Simulation summary

reaction Hf(N(CH3)2)3(Cp)* → Hf(N(CH3)2)2(Cp)* + N(CH3)2* on Si-terminated HfSi(210) (axes b < c < a) by r2SCAN+rVV10//rev-vdW-DF2 (remark: this method puts whole depositions too far uphill) -> reaction energy (each species adsorbed separately) -1.56 eV
elementary step BH₃* → BH₂* + H* on B-covered Ir(211) with 3.7 preadsorbed B atoms per nm², 1.09 nm² cell by r2SCAN+rVV10//rev-vdW-DF2 (remark: not checked against measurements; a bond is so stretched that an adsorbate may be little more than its pieces; an adsorbed state may be short-lived) -> reaction energy (each species adsorbed separately) 0.34 eV